r2SCAN run on Tc5Si3 (space group Pbam), (001) surface finished: E_surf = 1.91 J/m^2
r2SCAN+U run on TlCuO (space group C2/c) finished: crystallographic density D_x = 7.32 g/cc, decomposition energy (negative if stable) = 36 meV per atom
r2SCAN run on CaZrO2 (space group P6_3/mmc, #194), temperature: 300 finished: largest eigenvalue of κ_lat (r2SCAN, phonon BTE, T = 300 K) = 31.73 W/m·K, isotropic average of the lattice thermal conductivity tensor at 300 K without isotopic disorder (phonon Boltzmann equation, r2SCAN meta-GGA) = 29.61 W/m·K, four-phonon scattering rate of heat-carrying phonons normalized to their total rate at 300 K (Boltzmann equation, r2SCAN functional) = 2.7 %, phonon MFP at 50% of cumulative κ_L at 300 K from the Boltzmann transport equation with r2SCAN = 58.8 nm, r2SCAN phonon thermal conductivity in the a direction at 300 K from Boltzmann transport theory = 31.73 W/m·K, lattice thermal conductivity along the b axis at 300 K (BTE, r2SCAN) = 31.73 W/m·K
r2SCAN run on YNiSb (space group P63mc) finished: ΔH_f = -0.96 eV atom⁻¹
r2SCAN run on K2GeH2 (space group P-1, #2), (010) face finished: work function = 2.43 eV
r2SCAN run on MgInAlSnSb4 (space group I-4), (102) surface finished: E_surf = 0.53 J/m^2
HSE06 run on Pt2HfO6 (space group C2/m, #12) finished: average volume per atom = 13.8 A^3/atom
HSE06 run on rock-salt CrN (space group Fm-3m, #225) finished: calculated E_g^dir = 1.87 eV
HSE06 run on GaN (space group R3m, #160) finished: κ_ph(300 K) along a from HSE06 Boltzmann transport calculations = 194.04 W/m·K, lattice thermal conductivity along the b axis at 300 K from the Boltzmann transport equation with HSE06 = 194.04 W/m·K, HSE06 lattice thermal conductivity κ_lat in the c direction at 300 K from the phonon Boltzmann equation = 184.78 W/m·K, thermal-conductivity-weighted median phonon mean free path at 300 K from HSE06 BTE calculations = 314.8 nm, orientation-averaged phonon thermal conductivity at 300 K excluding phonon-isotope scattering (BTE with the HSE06 hybrid functional) = 261.63 W/m·K, relative contribution of four-phonon processes to the scattering of heat-carrying modes at 300 K, from the Boltzmann transport equation with HSE06 = 5.2 %; vs measured: GaN (P63mc): thermal conductivity = 2 W/(cm K) (single crystal, 1e+18 carriers per cm³, in the basal plane, 298 K, n-type, laser flash), thermal conductivity = 2 W/(cm K), or 200 W/(m K) (single crystal, 1e+18 carriers per cm³, along c, 298 K, n-type, laser flash)
r2SCAN run on Cs6O (space group I4/mmm) finished: energy width ΔE of the transparent range above the lowest plasmon resonance = 9.51 eV, width of the spectral range with hyperbolic behavior = 0.00 eV, chroma C* = 52, L* = 56, a* (+ red, − green) = 8, b* value = 51
r2SCAN+rVV10 run on KSr2Ir (space group R-3m) finished: net magnetic moment μ = 0.00 μB/atom
r2SCAN+rVV10, for the best-conducting or the mean polarisation run on In2SnTa2O6 (space group C2/m) finished: energy ħω_pl of the lowest plasma resonance (highest-conductivity or mean polarisation) = 3.85 eV
HSE06 with spin-orbit coupling where it matters, over all directions run on AgNbS2 (space group R3m, #160), carriers: both finished: conduction-band effective mass = 0.34 m_0
r2SCAN run on AgGaSi2P4 (space group I-4) finished: average volume per atom = 19.5 A^3/atom
r2SCAN+rVV10 run on NiPd2P4S2 (space group P21/c), (100) surface, no spin finished: ionization potential (IP) = 5.71 eV
r2SCAN+U run on LiFe2CrV2O8 (space group Cm, #8) finished: average volume per atom = 10.4 A^3/atom
linear response in PBEsol run on Zr4Pd5Sb5 (space group I-4, #82) finished: total EPC strength = 0.24
r2SCAN+rVV10 run on rooseveltite (BiAsO4) finished: shear modulus G = 45 GPa, Young's modulus E = 118 GPa
r2SCAN run on Ca4LaBiTa2O12 (space group P1, #1) finished: crystallographic density D_x = 6.48 g/cc, decomposition energy (negative if stable) = 17 meV per atom, cohesive energy per atom = 6.36 eV atom⁻¹
r2SCANh run on AgAuGa2S4 (space group Pbam) finished: calculated E_g^dir = 2.08 eV, calculated SOC-corrected band gap = 2.02 eV, crystallographic density D_x = 5.39 g/cc, decomposition energy (negative if stable) = 18 meV per atom
phonons at Γ and the response to a field (r2SCAN+D4) run on ZrAt2 (space group P63/mmc), temperature: 600, bands: hse06, carriers: electrons, doping: 19 finished: static relative permittivity supplied to AMSET = 12.5, effective polar-optical-phonon (POP) energy = 26 meV
r2SCAN+rVV10 run on MAB phase Mo2AlB2 (space group Cmmm, #65) finished: shear modulus G = 149 GPa, Young's modulus E = 375 GPa
r2SCAN run on Sc2TcBe (space group Fm-3m) finished: net magnetic moment μ = 0.00 μB/atom
optB86b-vdW run on RhOBr (space group Pmmn, #59) finished: net magnetic moment μ = 0.00 μB/atom
r2SCAN run on Pt3SeS2 (space group P42/mmc) finished: average volume per atom = 19.6 A^3/atom
r2SCAN+D4 with the gap of HSE06, with independent particles run on Li4Ag2PoTe2 (space group P-3m1) finished: k_film(248 nm) = 1.68, n (film, λ = 248 nm) = 3.18
r2SCAN+U run on CaFeSn(PO4)3 (space group R3c, #161) finished: maximum on-site magnetic moment = 4.05 μB, μ_0M_s = 0.00 T, ferromagnetic stabilization energy relative to the lowest competing magnetic order = -17 meV per magnetic atom
r2SCAN run on Zr5ReOs4 (space group P4/m) finished: plasma energy ħω_p (r2SCAN) = 5.19 eV, r2SCAN resistivity of a square wire of width 8 nm at 300 K = 17.6 μΩ·cm, Ziman resistivity ρ_e-ph at T = 77 K = 0.53 μΩ·cm, electron transport lifetime τ_tr at 300 K (Drude model, r2SCAN) = 50.9 fs, temperature coefficient of resistivity (TCR) due to electron-phonon scattering at 300 K, calculated with r2SCAN = 0.365 % per K, r2SCAN electrical resistivity anisotropy ratio (max/min) = 1.05
r2SCAN+U with independent particles and r2SCAN+U's gap, at long wavelengths run on NaLa2FeO6 (space group P2_1/c, #14) finished: zero-frequency birefringence at the independent-particle level = 0.042, independent-particle refractive index in the long-wavelength limit = 2.54
HSE06+D3 run on RaSnSeS2 (space group Pnma) finished: average volume per atom = 25.4 A^3/atom
the Bethe-Salpeter equation for an X-ray absorption spectrum (on r2SCAN's bands) run on (NO)(PF6) (space group P1, #1) finished: X-ray absorption cross section at the first maximum of the oxygen K edge from the Bethe–Salpeter equation = 9.94 Mb
r2SCAN+rVV10 run on rhombohedral GeTe finished: crystallographic density D_x = 6.11 g/cc, cohesive energy per atom = 3.32 eV atom⁻¹; vs measured: density = 6.14 g/cm³, cohesive energy = 589 kJ/mol (heats of formation)